First-principles data

Task: estimate the HSE result for a substitutional vanadium impurity at the La site in hexagonal lanthanum oxide (charge 0, spin 1, about C3v symmetry, nucleus: La with 7 O at 2.34 to 2.73 Å, 3.39 Å from the atom with the most spin, mean of 3 alike) (remark: hardly checked against measurements for such a metal; the isotropic part lacks core polarization).
Answer: ¹³⁹La isotropic hyperfine coupling constant 12.2 MHz and anisotropic ¹³⁹La hyperfine coupling constant b (A∥ = a + 2b) 0.45 MHz